Simulation summary

Formula, Symmetry, Theory, Formation enthalpy [eV per atom]
rhombohedral Cs2Ti2O5, R-3m, r²SCAN+rVV10, -2.85
orthorhombic MgNiB, Pnma, DFT-PBEsol, -0.22